DFT results

wurtzite InAs [P63mc], +1% biaxial strain in the (11-20) plane by GFN1-xTB (tight binding) -> E_strained − E_unstrained 1.297 meV/atom, mean in-plane stress σ∥ (positive = tensile) 0.763 GPa